DFT results

We ran the Wannier-Mott model (on r2SCAN's masses and permittivity) on orthorhombic Zn2BaO3 in Immm, orthorhombic (remark: by the Wannier-Mott model) and found that its calculated E_b of the optical-gap exciton is 0.17 eV.

When tetragonal Sn2TiO4 in P4_2/mbc, tetragonal is calculated with the Wannier-Mott model (on r2SCAN's masses and permittivity) (remark: by the Wannier-Mott model), the calculated E_b of the optical-gap exciton is 0.19 eV.